Simulation summary

Task: estimate the HSE06 result for Zn on Ga's site next to Zn on Ga's site in zinc-blende GaP in F-43m (charge -1, spin 1/2, about C2v symmetry, nucleus: Zn with 4 P at 2.35 to 2.39 Å, part of the defect, 2.39 Å from the atom with the most spin, mean of 2 alike) (remark: probably depends on the cell's size; the isotropic part lacks core polarization).
Answer: a_iso(⁶⁷Zn) -15.9 MHz and b(⁶⁷Zn) (hyperfine convention A∥ = a + 2b) 3.68 MHz

Task: estimate the r2SCAN+rVV10 result for the CoSi2(001)/Pca2_1-Hf0.5Zr0.5O2(001)/CoSi2(001) junction in short circuit with Si termination of both electrodes (8 cation planes thick, ordered alloy, fluorite-type CoSi2 strained to fit the film, abrupt single-domain model, polarization counted from cubic fluorite, with 1/2 O added and 1/2 H added for each outermost cation at its top interface) (remark: not checked against measurements; the electrode is strained by up to 5.1%; an electrode reconstructed; electrons in the film probably pin an interface's barrier; such voltages were far off in lab checks, mostly with the wrong sign).
Answer: built-in voltage Vbi (top minus bottom electron barrier, D = 0) -0.11 V

Q: What does LAK on r2SCAN geometries give for an O atom (bonded to 1 Ga and 2 Zn; 2.92 Å from the defect) at an O vacancy holding one H (charge +1; as H on metal; the missing O was bonded to 4 Zn; nearest metals Zn at 1.6 Å, Zn at 2.0 Å, Zn at 2.1 Å, Zn at 2.9 Å and Zn at 3.5 Å) in amorphous Ga-Zn oxide (Ga:Zn = 1:5) (remark: such values missed their lab check; a learned potential made the glass)?
A: The ¹⁷O C_Q is 5.11 MHz.

Q: What does rev-vdW-DF2 give for the surface-bound F atom on the Si-terminated ZrSi2(021) slab (axes c < a < b, the most weakly bound atom of an adsorbed layer of 9.8 F atoms/nm² (6 per cell), with the others left on the surface, most stable site)?
A: The lowest of three vibrational eigenfrequencies with only the F atom free to move is 150 1/cm, the middle of the three vibrational frequencies of F (host atoms fixed) is 190 1/cm and the highest of the three F normal-mode frequencies in a rigid host is 479 1/cm.